Within SevenNet-0 (machine-learned potential), CsK3Pb2O6 [Pm, #6] is found to have a maximum zone-centre vibrational frequency of the computational cell of 547.3 1/cm.
Within GGA-PBE, P incorporated on the O sublattice (P_O) in Zr3O [R-3c, #167] (1 out of 8) is found to have a unit-cell parameter a of 5.689 Å, a c-axis length of 15.90 Å, an average distance from the impurity site to the 6 nearest atoms of 2.480 Å and a relative change in volume per atom of 2.823 %.
BiScSb2Se2Te4 [Pm, #6] was studied in GGA-PBE, where its average distance from Sb to its 6 nearest neighbors equals 3.056 Å and its average distance from Sc to its 6 nearest neighbors equals 2.910 Å.
Within GGA-PBE, a neutral Hf antisite on the W site (Hf_W) in ordered Hf0.5Ti0.5W2 [F-43m, #216] (24-atom supercell, elemental reference states) is found to have a formation energy E_f of 0.85 eV.